Calculated properties

Formula, Space group, Case, Functional, Remark, Result
non-polar orthorhombic (Pbcn) HfO2 with Se on 3.12% of the anion sites, -, "σ = 0, Hf32O62Se2 supercell", HSE06 on r2SCAN+rVV10 geometries, not checked against measurements, highest filled level relative to the polar Pca21 phase's (aligned at the anions) -0.24 eV; lowest empty level relative to the polar Pca21 phase's (aligned at the anions) 0.19 eV
the reaction SiH3SiH2* → SiH3* + SiH2* on Si-terminated Mo3Si(110) precovered with 14.8 Si per nm², -, 1.35 nm² cell, harmonic transition-state theory on rev-vdW-DF2, this method missed its lab check on clean surfaces' barriers; the surface itself rearranges; an adsorbed state may be short-lived; the layer has a lower arrangement that the search missed, "log10 of the backward rate constant in s⁻¹ (300 °C, per site at unit coverages) -0.1"
N diffusion along the Σ5 (210)[001] symmetric tilt grain boundary in bcc Mo, -, -, PBEsol, the same calculation in r2SCAN missed its lab check; may depend on the cell's width, migration barrier of the interstitial N (along [001]) 0.98 eV
"freestanding (100)-oriented ZrO2 thin film 6 cation layers thick, cut from the ferroelectric orthorhombic Pca2_1 phase", -, "c as the polar axis, adsorbate-free 1×2 supercell of area 51 Å² containing 2 Sm_Zr and 1 V_O, dopants in the second cation layer from the surface", r2SCAN on r2SCAN+rVV10 geometries, not checked against measurements, solution energy (taking up bixbyite Sm2O3 and giving off monoclinic ZrO2) 0.630 eV per Sm; change on doping in the vacuum-level step (face near the dopants minus far face) -0.43 eV
bare W(110), -, "band of the bend of CH bonded to two C and three W (mixed with the skeletal bend at CH bonded to two C and three W; bend of CH bonded to two C and two W; the 3rd highest in wavenumber of 3 such; one mode per cell) at the reacting site after the step RuCp2 → Ru(C5H5)* + C5H5*, 1.1 nm² cell", r2SCAN+rVV10, such values missed their lab check in r2SCAN+rVV10; the product may have lower forms, harmonic wavenumber 751 cm-1
wurtzite AlN, -, "H_i-Ge_Al, charge -1, spin 1/2, about Cs symmetry, nucleus: N with 3 Al at 1.85 to 1.89 Å and 1 Ge at 2.01 Å, 2.01 Å from the atom with the most spin, mean of 2 alike", r2SCAN on HSE06 geometries, this charge is never the stable one, quadrupole coupling eQVzz/h of ¹⁴N 1.38 MHz; net spin on the atom (in its Voronoi cell) 0.099 electrons
the reaction Rh(Me-amd)(CO)2* → Rh(Me-amd)(CO)* + CO* on Rh(111) precovered with 10.2 H per nm², -, "1.57 nm² cell, Me-amd: N,N'-dimethylacetamidinate", rev-vdW-DF2, this method missed its lab check on clean surfaces' barriers; a ligand is bound by another atom than usual, activation barrier from the adsorbed reactant 0.11 eV
4-atom Al cluster on the clean buckled-dimer Si(100)-p(2×2) surface, -, unreacted with the surface, HSE06+D3(BJ)//r2SCAN+rVV10, the same calculation in r2SCAN+rVV10 missed its lab check, energy of the heaped or upright form less the flat-lying form 1.79 eV
adsorbate-free InAs(001)-β2(2×4), -, "reaction Si2H6(g) → SiH3* + SiH3* (dissociative adsorption; SiH3 goes to the In atom and SiH3 to the As atom) at a threefold atom at the trench's edge and the dimer atom that it bears (bare In and bare As), in-plane supercell area 2.96 nm²", HSE06-D3(BJ)//r2SCAN+rVV10, not checked against measurements; the path's product lies well above the lowest, reaction energy (from the separated reactants to the product) -0.12 eV
adsorbate-free β-phase Mo2N(001), -, "ordered monolayer of the amine C18H39N (R-NH2 → RNH2*, R = octadecyl), 3.69 molecules/nm², 2 per cell", rev-vdW-DF2, this kind of calculation missed its lab check; r2SCAN+rVV10's magnetism here may be an artefact; such tilts were far too large, mean tilt of the tails from the surface normal 52 degrees
GaN(0001) with 0.75 ML F (relative to top-layer Ga) and 5.7 HF nm⁻² adsorbed, -, 1.05 nm² slab cell, rev-vdW-DF2//r2SCAN+rVV10, "a rebuilt layer, which a real surface needn't reach; the polar slab has an unscreened field", shift of the vacuum level from the unmodified surface (against the potential deep in the slab) -0.57 eV
"transfer of one hydrogen atom from SiH3CH3* to the surface, leaving SiH2CH3*, on Cl-modified CoSi(100) (Co/Si-terminated, 8.5 preadsorbed Cl/nm²)", -, slab cell with a surface area of 1.17 nm², harmonic transition-state theory on rev-vdW-DF2, "this method missed its lab check on clean surfaces' barriers; the surface itself rearranges; the layer rearranges into a higher form than its reference, and a lower one may exist", "log10 of the backward rate constant in s⁻¹ (300 °C, per site at unit coverages) 7.7"
clean Ir(111) single-crystal surface, -, "ordered monolayer of the thiol C6HF5S (R-SH → RS* + ½ H2, R = pentafluorophenyl), 3.14 molecules/nm², 2 per cell", BEEF-vdW on rev-vdW-DF2 geometries, not checked against measurements, work function of the uncoated surface 5.72 eV
substitutional Ti replacing Hf at the monoclinic HfO2 (011) twin boundary, -, "in charge state 0, with 1.13 nm² of boundary area per solute atom", PBEsol, not checked against measurements; the cut leaves faces that lie above the crystal's plain ones, Rice-Wang change in the work of separation per solute atom (negative if embrittling) (solute at its most stable site on either fracture surface) -0.45 eV
second reaction intermediate for Si–N bond cleavage by H3PO4 in the silicon nitride cluster model SiF3-NHSiH3 in aqueous solution, -, "1 further explicit water, etchant at 1 mol/L, associative path; at this point: adduct", B3LYP-D4/C-PCM, -, Si-N distance (bond to the leaving group) 1.938 Å; Si-O distance (new bond) 1.668 Å; angle between the new bond and the bond to the leaving group 87 degrees
P-4m2 phase of Si3Ge with selenium substituted for 6.25% of its germanium atoms (7.5×10²⁰ dopants per cm³), -, "atomically ordered alloy, neutral dopants on a regular lattice, r2SCAN cell of the dopant-free crystal, SOC off", LAK on r2SCAN geometries, not checked against measurements; its carriers are neither clearly free nor bound; the conduction band edge is ill-defined, shift on doping of the lowest level into which the conduction band edge splits -0.387 eV; spectral weight of the lowest level into which the conduction band edge splits 67 %; shift on doping of the second-lowest level into which the conduction band edge splits 0.218 eV; spectral weight of the second-lowest level into which the conduction band edge splits 23 %
hexagonal Al3Ir, P63/mmc, point defect V_Ir, RPBE + transition-state theory with r2SCAN vibrations, "the same calculation in r2SCAN missed its lab check on diffusion in compounds; a lower path may exist; may depend on the cell's size; may not be converged with the cell's size; the crystal distorts easily, so it may depend on the cell", log10 of the defect's own diffusion coefficient in cm²/s at 300 °C (along c) -24.3
reaction MoH(Cp)* → MoH* + (Cp)* on Si-terminated Mo5Si3(110), -, -, RPBE//rev-vdW-DF2, the saddle has no imaginary mode on a rigid slab, activation barrier from the adsorbed reactant 2.86 eV
C2H4 on an otherwise clean Ni(111) surface, -, molecularly adsorbed at 1.20 per nm², r2SCAN+rVV10, -, deformation energy of the surface 0.09 eV; deformation energy of the adsorbate 1.07 eV; interaction energy of the deformed adsorbate and surface -2.45 eV; nonlocal dispersion term of the adsorption energy -0.31 eV; zero-point energy change on adsorption 0.00 eV; highest harmonic wavenumber of the adsorbate 3163 cm-1
N on O's site near the interface of amorphous HfO2 on amorphous In2O3, -, 5.5 Å into the amorphous In2O3 from interface 1, HSE06, one site in one model; the glass itself may hold the carrier; includes a wider rearrangement of the stack; a lower state of another sort isn't counted; an unsure charge correction; this method missed its lab check, transition level above valence band of amorphous In2O3 (+7/+5) 1.53 eV
ZnF2(101), -, "reaction Zn* + F* + CH4(g) → Zn(CH3)* + HF(g) at a top Zn atom (originally bonded to 5 F), 1.32 nm² cell", RPBE//r2SCAN+rVV10, not checked against measurements, reaction energy of the ligand's uptake 1.83 eV
MoCl5* → MoCl4* + Cl* over Si-terminated tetragonal MoSi2(112) in the presence of 3.2 N(CH3)2 per nm², -, slab cell with a surface area of 1.24 nm², RPBE//rev-vdW-DF2, "the reactant is unbound in this method, so this means little", activation barrier from the adsorbed reactant 0.41 eV
gaseous C6H6, -, name: benzene, binary-encounter-Bethe (BEB) theory on G0W0 levels//ωB97X-D3(BJ), this method missed its lab check, peak total electron-impact ionization cross section 14.2 Å²
the aqueous cleavage of the W-O bond of WO2(OH)-OWO2OH (a cluster model of WO3) by OH⁻, -, "2 further explicit waters, etchant at 1 mol/L, hydrolysis", ωB97M-V/SMD//B3LYP-D4, "this method missed its lab check; the change with temperature is unreliable; rough, as its top isn't a saddle; the metal has fewer neighbors than in many solids, so may react far more easily than its film; the metal may hold too few waters; ωB97M-V's barriers on metals are below measured ones; forms with a further bridge, which can be much lower, were left out", "Gibbs energy barrier at 80 °C (largest rise from the reactants or any minimum reached first) 25.5 kJ/mol; log10 of the Eyring rate per bond in s⁻¹ (80 °C, 1 mol/L of etchant) 9.1"